First-principles data

Within PBEsol on HSE06 geometries, a Ge dangling bond (backed by two Ge and one O) with added Cl (charge 0; 0.1 Å into the amorphous HfO2 from the interface; nearest its centre are Cl at 1.1 Å, Ge at 1.1 Å and O at 2.2 Å) in a stack of HfO2 on Ge(001) (remark: atoms' shifts narrowly missed their lab check; one small model of the interface) is found to have a defect-induced chemical shift of the oxygen 1s binding energy (initial state, one atom, lower-valued of 2 environments at 3.6 Å from the defect centre) of -0.28 eV, a defect-induced chemical shift of the oxygen 1s binding energy (initial state, one atom, higher-valued of 2 environments at 3.6 Å from the defect centre) of -0.03 eV, a defect-induced initial-state Ge 2p core-level shift for one atom 3.7 Å from the defect center of 0.05 eV, a defect-induced initial-state O 1s core-level shift for one atom 3.7 Å from the defect center of 0.01 eV, a defect-induced initial-state Hf 4f core-level shift for one atom 3.8 Å from the defect center of -0.05 eV and a defect-induced initial-state O 1s core-level shift for one atom 3.9 Å from the defect center of -0.01 eV.